DFT results

Calculations on Co_{Zn} in rhombohedral ZnInGaO₄ (R3m) (ordered supercell, q = 0, 3 unpaired spins, defect density 1e20 cm⁻³) with PBEsol (partly with r2SCAN force constants) + T-matrix and Boltzmann transport (remark: the same calculation in r2SCAN missed its lab check; leaves out scattering by the defect's spin or reorientation; the real, disordered material conducts heat much less well; sensitive to a small gap between the defect's levels) yield an average defect scattering rate of 0.5 THz phonons from mass contrast alone of 5.7e-05 ns⁻¹, an average defect scattering rate of 1 THz phonons from mass contrast alone of 0.0010 ns⁻¹, an average defect scattering rate of 1.5 THz phonons from mass contrast alone of 0.0061 ns⁻¹, an average defect scattering rate of 2 THz phonons from mass contrast alone of 0.026 ns⁻¹, an average defect scattering rate of 3 THz phonons from mass contrast alone of 0.40 ns⁻¹ and an average defect scattering rate of 4 THz phonons from mass contrast alone of 1.5 ns⁻¹.
Calculations on Fe on C's site in 4H-SiC (P63mc) (4H polytype, quasi-cubic (k) C site, charge +1, 1 unpaired electron, Fe relaxed off the site, like an interstitial beside a vacancy, no free-carrier scattering, 1e20 defects/cm³) with r2SCAN + T-matrix and Boltzmann transport (remark: this method missed its lab check on dopants that give free carriers; leaves out scattering by the defect's spin or reorientation) yield an average defect scattering rate of 2 THz phonons from mass contrast alone of 0.19 ns⁻¹, an average defect scattering rate of 3 THz phonons from mass contrast alone of 1.1 ns⁻¹, an average defect scattering rate of 4 THz phonons from mass contrast alone of 4.7 ns⁻¹, an average defect scattering rate of 6 THz phonons from mass contrast alone of 61 ns⁻¹, an average defect scattering rate of 8 THz phonons from mass contrast alone of 120 ns⁻¹ and an average defect scattering rate of 12 THz phonons from mass contrast alone of 50 ns⁻¹.